Task: estimate the r2SCAN+rVV10 result for a 5-atom ruthenium cluster supported on clean CoSi2(111) with Si-Co-Si trilayer termination (lowest form found, unreacted with the surface) (remark: this method missed its lab check; rests on an intact structure that is metastable against reacting with the surface; the flat form isn't level).
Answer: E_3 + E_2 − E_N (adsorbed clusters, N the total number of atoms) 0.30 eV

Task: estimate the DFT-PBEsol result for a 5-atom Ru cluster on monolayer WS2 (lowest form found, unreacted with the surface) (remark: the same calculation in r2SCAN+rVV10 missed its lab check; rests on an intact structure that is metastable against reacting with the surface).
Answer: E_3 + E_2 − E_N (adsorbed clusters, N the total number of atoms) 2.72 eV